Si0.5Ge0.5(100)-(2×1), with one H on each dimer atom, etch step (*Ge)(*Si)(*SiH)GeH + H(g) → (*Ge)(*Si)GeH2 + *SiH• (H• breaking the Ge-Si dimer bond, from the Ge side), at a site with one Ge that starts bonded to H at 1.54, Si at 2.40, Si at 2.46 and Ge at 2.44 Å, whose 2.46 Å bond breaks, 1.22 nm² cell by HSE06-D3(BJ)//r2SCAN+rVV10 with a ωB97M-V cluster correction (remark: not checked against measurements; one random arrangement of the alloy) -> ΔE$_{rxn}$ from isolated reactants to product -1.15 eV
SnO$_2$(110) (rutile, fluorinated, F coverage 9.3 nm⁻²), reaction Sn(OCH3)* + F* + Si(CH3)3(OCH3)(g) → Sn(OCH3)2* + SiF(CH3)3(g) at a top Sn atom (originally bonded to 5 O and 1 F), 1.29 nm² supercell by HSE06-D3(BJ)//r2SCAN+rVV10 (remark: not checked against measurements; a state may be metastable; sensitive to the slab's thickness) -> ΔE$_{rxn}$ for the ligand-uptake step 1.18 eV
Ge–Si bond oxidation by peracetic acid in water (GeH$_2$F–SiH$_3$ cluster model of SiGe), explicit solvation by 3 extra waters, 1 molar etchant, oxidation in more than one elementary step by ωB97M-V/SMD//B3LYP-D4 (remark: this method missed its lab check; ωB97M-V's barriers for Ge and SiGe are far above those from measured etch rates) -> gas-phase electronic energy component of the Gibbs free energy of activation at 25 °C 27.6 kJ/mol, continuum solvation correction ΔΔG_solv to the free-energy barrier at 25 °C 10.5 kJ/mol, ZPE correction to the activation free energy at 25 °C 1.2 kJ/mol, thermal enthalpy correction to ΔG‡ (excluding ZPE) at 25 °C -1.1 kJ/mol, entropic barrier −TΔS‡ at 25 °C 53.5 kJ/mol
germanium-I, (S$_{\mathrm{Ge}}$ + Bi$_{\mathrm{Ge}}$) complex, at the measured lattice, charge -1, atom: Bi with 4 Ge at 2.71 to 3.17 Å and 1 S at 3.19 Å, part of the defect by DFT-r2SCAN -> Bi Bader charge q (ground state) 0.29 e
diamond cubic Si in Fd-3m, Fe on Si's site, in the growth that favours it most, with chemical potentials relative to the elements of -0.84 eV for Fe and 0 eV for Si by r2SCAN with HSE06 band edges (remark: a lower state may be missing; not checked against measurements) -> ΔE$_f$(q = +1) with the Fermi energy at the VBM 3.13 eV
hydrogen interstitial near the heterointerface of an amorphous La$_2$O$_3$ film on amorphous SiO$_2$, z = 5.5 Å into a-La$_2$O$_3$ (z = 0 at interface 1), bonding neighbors: q = +2, 1 La + 1 O, and q = -1, 4 La by DFT-HSE06 (remark: one site in one model; shallow levels aren't counted; includes a wider rearrangement of the stack; its depth differs with its charge) -> energetically favored charge state with the Fermi level at the top of the valence band of amorphous La$_2$O$_3$ 2 e, stable charge state with the Fermi level at the conduction band minimum of a-La$_2$O$_3$ -1 e
ZrF on the Si-terminated ZrSi$_2$(021) surface (axes c < a < b) by rev-vdW-DF2 -> d$_{min}$(Zr–Si), adsorbate Zr to surface Si 2.65 angstrom, shortest bond from adsorbate Zr to surface Zr 3.14 angstrom, d(Zr–F) in the adsorbate 1.92 angstrom
adsorbed layer of N atoms on Rh(100), supercell area of 1.16 nm² by rev-vdW-DF2 (remark: the surface itself rearranges; at best metastable in rev-vdW-DF2; may be far too high, as forms that rebuild the surface were set aside) -> φ (coverage 15.5 nm⁻²) 6.25 eV, Δq$_{Bader}$ per adsorbate (mean, negative for electron gain) at 15.5 nm⁻² -0.68 e
amorphous InGaZnO_x (In/Ga/Zn molar ratio 1/3/2), O atom (bonded to 2 Ga and 1 Zn; 2.93 Å from the defect) at interstitial H (charge +1; as a hydroxyl; nearest metals Ga at 2.3 Å, Zn at 2.4 Å, Zn at 2.5 Å, Zn at 2.7 Å and Ga at 2.9 Å) by DFT-r2SCAN (remark: not checked against measurements; a learned potential made the glass; includes a lasting rearrangement of the glass; without the cell's charged background, about 0.2 eV higher per unit of positive charge; with the core hole its sign may differ) -> initial-state ΔBE(O 1s) vs. the O mean in the defect-free film 0.36 eV, initial-state contribution to the O 1s binding energy shift, referenced to the same atom with no defect present 0.19 eV
hexagonal tantalum disilicide in #180, In diffusion via vacancies, Si-site species + V_Si pair, chemical-potential range cut off by elemental precipitation or spontaneous vacancies, stability against other compounds not imposed by DFT-r2SCAN (remark: this method missed its lab check; diffusion in real samples may be far faster) -> Q with thermal equilibrium vacancies (Ta-rich limit) 2.06 eV, Q with thermal equilibrium vacancies (Si-rich limit) 2.75 eV
single Ir adatom on the Pt(111) surface by RPBE (remark: the same calculation in r2SCAN+rVV10 missed its lab check on metal adatoms) -> E$_{ads}$ (vs. isolated atom, negative = bound) -4.309 eV
bimolecular gas-phase exchange Ti(CH$_3$)Cl$_3$ + SiH(CH$_3$)$_3$ → TiHCl$_3$ + Si(CH$_3$)$_4$ by CCSD(T)//ωB97X-D3(BJ) (remark: not checked against measurements) -> enthalpy change of the reaction at 298 K 15.8 kJ/mol
breakdown of Hf(NH$_2$)F$_3$ already adsorbed on Hf/N-terminated HfN(100) into HfF$_3$* and NH$_2$* by optB88-vdW//rev-vdW-DF2 (remark: this method puts whole depositions too far uphill) -> ΔE of reaction with adsorbates at infinite separation 0.85 eV
polar orthorhombic (Pca21) HfO2 with La on 9.38% of the cation sites and V on 9.38% of the cation sites, stress-free, one quasi-random Hf26La3V3O64 cell, uniform polarization reversal with oxygen crossing the cation planes, through Pbcm by r2SCAN+rVV10 (remark: this method missed its lab check; the polar phase is strongly distorted; real films switch at far lower fields) -> intrinsic coercive field from the maximum slope of the switching path, forward 22.7 MV/cm, intrinsic E$_c$ from the steepest slope of the path (backward) 14.9 MV/cm
substitutional P_Al at the coincidence boundary between Al$_3$Sc (111) and N-terminated wz-AlN (000$\bar{1}$), one impurity atom per 1.16 nm², near-coincidence match of 4:13 surface cells, in-plane rotation 13.9°, misfit accommodated by straining AlN 3.2% and 3.2% by DFT-r2SCAN (remark: not checked against measurements; an idealized interface, with no sites tried inside the AlN) -> energy of the solute at its most stable segregation site minus that on a substitutional site in bulk Al$_3$Sc -1.01 eV
Aurivillius-phase SrBi2Ta2O9 in Cmc21, interstitial Pd by r2SCAN with HSE06 band edges (remark: a further charge may be stable; a lower state may be missing) -> highest stable charge q 4 e, lower end of the stable charge-state range 0.00 e
amorphous indium gallium oxide with an atomic In:Ga ratio of 3:1, In atom (bonded to 6 O; to 7 O without the defect; 2.42 Å from the defect) at an O vacancy (charge 0; the missing O was bonded to 4 In; nearest metals In at 1.8 Å, In at 2.0 Å, In at 2.4 Å, In at 2.6 Å and In at 3.3 Å) by DFT-r2SCAN (remark: such values missed their lab check, which had only other elements; a learned potential made the glass; it may ionize in a larger cell) -> QCC C_Q for In-115 -184 MHz, quadrupole asymmetry parameter η 0.85
m-HfO$_2$($\bar{1}$11) fluorinated to 18.3 F atoms/nm², one impact of a neutral 25 eV He atom, normal incidence, aimed 0.1 Å from the highest Hf atom, on a line passing 0.54 Å from an F 1.8 Å above the top and 0.10 Å from an Hf at the top, slab at 0 K, depths below the host's highest atom, negative above it by r2SCAN molecular dynamics (remark: one trajectory, not a mean) -> depth of the impinging particle after 0.4 fs of simulation time -4.50 angstrom, depth of the impinging particle after 2.2 fs of simulation time -3.85 angstrom, depth of the impinging particle after 4.1 fs of simulation time -3.20 angstrom, depth of the impinging particle after 6.2 fs of simulation time -2.57 angstrom, depth of the impinging particle after 7.2 fs of simulation time -2.35 angstrom, depth of the impinging particle after 9.4 fs of simulation time -2.12 angstrom
hexagonal tantalum(III) nitride in #187, decohesion at a (10$\bar{1}$0) layer of molybdenum atoms substituting for tantalum, WC-type, Mo at 2.95 atoms/nm² (1 per 4 primitive cells of the plane), neutral cell, cleavage between planes 1.70 Å apart, N outermost on one fracture face and Ta on the other by PBEsol on rescaled r2SCAN geometries (remark: not checked against measurements; may be of another magnetic state) -> change in unrelaxed cleavage energy per Mo atom with respect to the pristine crystal -0.96 eV, peak cohesive stress in unrelaxed cleavage, approximated by the stress at r2SCAN's peak-stress opening 59.1 GPa, estimated change in peak cohesive stress (σ$_{max}$ − σ$_{max}$,pure)/σ$_{max}$,pure at the r2SCAN peak-traction opening -6.1 %
amorphous indium gallium oxide with an atomic In:Ga ratio of 2:1, In atom (with a share of the trapped electrons; neighbours O at 2.12, 2.19, 2.26, 2.45 and 2.65 Å; nearest metal Ga at 2.79 Å; 1.64 Å from the defect) at an O vacancy (charge 0; the missing O was bonded to 2 In and 1 Ga; nearest metals In at 1.6 Å, Ga at 1.7 Å, In at 2.6 Å, In at 3.3 Å and In at 3.6 Å) by HSE06 on r2SCAN geometries (remark: such values missed their lab check, which had only other elements; a learned potential made the glass) -> QCC C_Q for In-115 278 MHz, quadrupole asymmetry parameter η 0.06
Si3H8 adsorbed on Si-terminated MnP-type RhSi(011) (axes b < a < c) precovered with 4.4 CH2CHCH2 per nm², supercell area of 1.58 nm² by r2SCAN+rVV10//rev-vdW-DF2 (remark: the same calculation in rev-vdW-DF2 missed its lab check on clean surfaces; an adsorbed state may be short-lived; it may split as it lands; it binds differently on the clean surface) -> adsorption energy difference from the bare surface (positive if weaker) 0.86 eV
Al in Fm-3m, Ru-O pair (Ru on Al's site and interstitial O), 108-site supercell by PBEsol on rescaled r2SCAN geometries (remark: not checked against measurements; may not be converged with the k-mesh) -> maximum binding energy among the configurations examined (attraction positive) 0.043 eV
rutile GeO2 in P42/mnm, Al on Ge's site next to Al on Ge's site, charge 0, spin 1, about Cs symmetry, nucleus: O with 1 Al at 1.98 Å and 2 Ge at 1.98 to 2.04 Å, 2.86 Å from the atom with the most spin by DFT-HSE06 -> isotropic ¹⁷O HFCC -27.4 MHz, axial component of the ¹⁷O hyperfine tensor, (A∥ − A$_{iso}$)/2 -62.4 MHz, ¹⁷O nuclear quadrupole coupling e²Qq/h -11.7 MHz, η 0.31, Voronoi atomic spin population ρ 0.818 electrons, s-projected spin magnetization within the atom's PAW sphere 0.013 electrons
amorphous InGaZnO_x (In/Ga/Zn molar ratio 3/2/1), O atom (bonded to 2 In, 1 Ga and 1 Zn; 2.94 Å from the defect) at interstitial H (charge -1; as a hydroxyl; nearest metals Zn at 2.2 Å, Zn at 2.4 Å, Zn at 2.5 Å, In at 3.0 Å and In at 3.1 Å) by DFT-r2SCAN (remark: not checked against measurements; a learned potential made the glass; the structure isn't a minimum in HSE06; it may ionize in a larger cell; metals trap two of the electrons, and in HSE06 such forms are almost never as stable as charge +1; without the cell's charged background, about 0.2 eV higher per unit of positive charge; with the core hole its sign may differ) -> initial-state ΔBE(O 1s) vs. the O mean in the defect-free film 0.18 eV, initial-state contribution to the O 1s binding energy shift, referenced to the same atom with no defect present 0.16 eV